Computed values

WRu2Ir in P4/mmm / WC / mean atomic volume 14 Å³/atom
CdHgZn2Te4 in Cm, +1% uniaxial strain along [100] / GGA-PBEsol (remark: without LO-TO splitting) / maximum zone-center phonon frequency (no LO-TO splitting) 177 cm⁻¹
RbGaGeBrCl5 in P1, no. 1 / GGA-PBEsol (remark: doubtful: the cell and its end members may not have kept one structure) / ΔH_mix relative to RbGaGeBr6 (P312) and RbGaGeCl6 (P312) -1.886 meV atom⁻¹
NiCuIn in Amm2 / r²SCAN / mean atomic volume 16 Å³/atom
V8Pt in I4/mmm / MACE-MPA-0 (machine-learned potential) / lowest zone-center optical phonon frequency (negative if imaginary) 110.5 cm⁻¹
ZrW3O8 in P1 / PET-MAD-S 1.6 (machine-learned potential) / mean atomic volume 11 Å³/atom
Sr2IrO3 in Immm, no. 71 / HSE / lowest zone-center optical phonon frequency (negative if imaginary) 112.8 cm⁻¹
TaMo6 in R-3m, +2% biaxial strain in the (0001) plane, other dimensions held / r²SCAN (remark: without LO-TO splitting) / maximum zone-center phonon frequency (no LO-TO splitting) 225 cm⁻¹
ordered Si0.5Sn0.5 in Cm, no. 8, 6 GPa / GFN1-xTB (tight binding) (remark: doubtful: this method may have relaxed the cell to another structure than the given one) / lowest zone-center optical phonon frequency (negative if imaginary) -32.83 cm⁻¹
NaBiHf2O6 in Imm2, no. 44, under uniaxial strain of +2% in the [001] direction, other dimensions fixed / HSE / calculated minimum direct band gap 4.812 eV / strain energy per atom 3.035 meV atom⁻¹ / uniaxial normal stress (compression negative) 3.636 GPa
SrCa2SSe2 in Immm, no. 71 / LDA (remark: doubtful) / electron effective mass 0.37 m₀
Ti3InB in Pm-3m, no. 221 / HSE12 / lowest zone-center optical phonon frequency (negative if imaginary) 160.6 cm⁻¹
Na2HfBr6 in C2/m, no. 12 / GAM / E_f -1.4 eV/atom
ordered Hf0.5Ti0.5Au in P4mm, no. 99, (001) in-plane biaxial strain of -2.25% / LDA / near-Fermi-level density of states (DOS, window half-width ≈ 0.2 eV) 0.521 states/eV per atom / mean Fermi speed 4.517 10⁵ m/s / strain energy per atom 10.78 meV atom⁻¹ / average in-plane stress (σ_xx + σ_yy)/2 (tensile > 0) -4.534 GPa
CaAl2SiSn in P3m1, no. 156 / r2SCAN+SOC / near-Fermi-level density of states (DOS, window half-width ≈ 0.2 eV) 0.156 states/eV per atom
BaLa2SnO6 in R3, no. 146 / r2SCAN+rVV10 / electron effective mass 0.52 m₀